{"formula": "gas-phase ion-pair formation e⁻ + ReO(NMe2) → ReO⁻ + NMe2⁺ (rearranged) + e⁻", "xc": "r2SCAN-D4//ωB97X-D3(BJ)", "remark": "not checked against measurements", "thermochemical threshold Eth(0 K) [eV]": 8.49}
{"formula": "gas-phase ion-pair formation e⁻ + AsH2(hmds) → AsH(hmds)⁺ + H⁻ + e⁻", "case": "hmds: bis(trimethylsilyl)amido", "xc": "B2GP-PLYP-D3(BJ)//ωB97X-D3(BJ)", "remark": "not checked against measurements", "thermochemical threshold Eth(0 K) [eV]": 8.83}
{"formula": "the gas-phase dissociative ionization e⁻ + Co(CO)(NO)(py) → Co(CO)(NO)⁺ + pyridine + 2 e⁻", "case": "py: pyridine", "xc": "ωB97M-V//ωB97X-D3(BJ)", "remark": "not checked against measurements; spin-contaminated", "thermochemical threshold Eth(0 K) [eV]": 8.46}
{"formula": "gas-phase dissociative ionization e⁻ + Te(NH2)(NEt2) → Te(NEt2)⁺ + NH2 + 2 e⁻", "xc": "ωB97M-V//ωB97X-D3(BJ)", "remark": "not checked against measurements; a ground state's spin is unsure; spin-contaminated", "thermochemical threshold Eth(0 K) [eV]": 9.52}
{"formula": "gas-phase dissociative ionization e⁻ + LaCl2(NMe2) → LaCl2 + NMe2⁺ (rearranged) + 2 e⁻", "xc": "ωB97M-V//ωB97X-D3(BJ)", "remark": "not checked against measurements", "thermochemical threshold Eth(0 K) [eV]": 9.54}
{"formula": "the gas-phase ion-pair formation e⁻ + BH2(NiPr2) → BH2⁻ + NiPr2⁺ (rearranged) + e⁻", "xc": "CCSD(T)//ωB97X-D3(BJ)", "remark": "not checked against measurements; a ground state's spin is unsure", "thermochemical threshold Eth(0 K) [eV]": 10.01}
{"formula": "gas-phase ion-pair formation e⁻ + Cu(nacnac)(NCMe) → Cu(NCMe)⁻ (as loosely held pieces) + nacnac⁺ (rearranged) + e⁻", "case": "NCMe: acetonitrile, nacnac: N,N'-dimethyl-2,4-pentanediiminato", "xc": "ωB97M-V//ωB97X-D3(BJ)", "remark": "not checked against measurements", "thermochemical threshold Eth(0 K) [eV]": 7.18}
{"formula": "the gas-phase ion-pair formation e⁻ + V(NtBu)F3 → V(NtBu)F2⁺ + F⁻ + e⁻", "xc": "B2GP-PLYP-D3(BJ)//ωB97X-D3(BJ)", "remark": "not checked against measurements", "thermochemical threshold Eth(0 K) [eV]": 10.38}
{"formula": "gas-phase dissociative ionization e⁻ + Mg(NEtMe)2 → Mg(NEtMe)⁺ (rearranged) + NEtMe + 2 e⁻", "xc": "B2GP-PLYP-D3(BJ)//ωB97X-D3(BJ)", "remark": "not checked against measurements", "thermochemical threshold Eth(0 K) [eV]": 9.61}
{"formula": "gas-phase dissociative ionization e⁻ + La(OH)(OiPr)2 → La(OH)(OiPr)⁺ + OiPr + 2 e⁻", "xc": "PBE0-D3(BJ)//ωB97X-D3(BJ)", "remark": "not checked against measurements", "thermochemical threshold Eth(0 K) [eV]": 9.32}
{"formula": "gas-phase dissociative ionization e⁻ + InCl(NMe2)2 → InCl(NMe2) + NMe2⁺ (rearranged) + 2 e⁻", "xc": "PBE0-D3(BJ)//ωB97X-D3(BJ)", "remark": "not checked against measurements", "thermochemical threshold Eth(0 K) [eV]": 7.88}
{"formula": "the gas-phase dissociative electron attachment e⁻ + Hf(NiPr2)(OMe)3 → Hf(OMe)3⁻ + NiPr2", "xc": "r2SCAN-D4//ωB97X-D3(BJ)", "remark": "not checked against measurements", "thermochemical threshold Eth(0 K) [eV]": 3.48}